- La2NiTiS5 (space group Cmc21): r2SCAN meta-GGA size of the Ti NMR quadrupolar coupling CQ 24.5 MHz, highest-frequency Ti NQR line 4.87 MHz
- La2NHTe (space group I-4m2): r2SCAN meta-GGA size of the N NMR quadrupolar coupling CQ 0.092 MHz, highest-frequency N NQR line 0.069 MHz, electric field gradient Vzz at H 0.00 ×10²¹ V/m², electric field gradient Vzz at Te 3.89 ×10²¹ V/m², tellurium electric field gradient (EFG) asymmetry parameter 0.00
- LaNiRhAl2 (space group P4/nmm): r2SCAN meta-GGA size of the Ni NMR quadrupolar coupling CQ 4.07 MHz, highest-frequency Ni NQR line 2.04 MHz, electric field gradient Vzz at Rh 11.8 ×10²¹ V/m², rhodium electric field gradient (EFG) asymmetry parameter 0.00
- CuMoC2O4NH5 (space group P-1): r2SCAN meta-GGA size of the Cu NMR quadrupolar coupling CQ 70.9 MHz, highest-frequency Cu NQR line 35.9 MHz, electric field gradient Vzz at Mo 6.73 ×10²¹ V/m², molybdenum electric field gradient (EFG) asymmetry parameter 0.12, size of the Mo NMR quadrupolar coupling CQ 3.58 MHz, highest-frequency Mo NQR line 1.07 MHz
- BaBiBO4 (space group P21/m): r2SCAN meta-GGA size of the Bi NMR quadrupolar coupling CQ 546 MHz, highest-frequency Bi NQR line 89.0 MHz, electric field gradient Vzz at B 0.50 ×10²¹ V/m², boron electric field gradient (EFG) asymmetry parameter 0.32, size of the B NMR quadrupolar coupling CQ 0.495 MHz, highest-frequency B NQR line 0.252 MHz
- ScHf2Zn6 (space group P6/mmm): r2SCAN meta-GGA size of the Hf NMR quadrupolar coupling CQ 2356 MHz, highest-frequency Hf NQR line 505 MHz, electric field gradient Vzz at Zn 5.82 ×10²¹ V/m², zinc electric field gradient (EFG) asymmetry parameter 0.34, size of the Zn NMR quadrupolar coupling CQ 17.2 MHz, highest-frequency Zn NQR line 5.03 MHz
- Mg2GaBi (space group P4/mmm): r2SCAN meta-GGA size of the Ga NMR quadrupolar coupling CQ 21.5 MHz, highest-frequency Ga NQR line 10.7 MHz, electric field gradient Vzz at Bi -28.3 ×10²¹ V/m², bismuth electric field gradient (EFG) asymmetry parameter 0.00, size of the Bi NMR quadrupolar coupling CQ 289 MHz, highest-frequency Bi NQR line 48.1 MHz
- Sc4RuCu2 (space group R-3m): r2SCAN meta-GGA size of the Cu NMR quadrupolar coupling CQ 3.15 MHz, highest-frequency Cu NQR line 1.58 MHz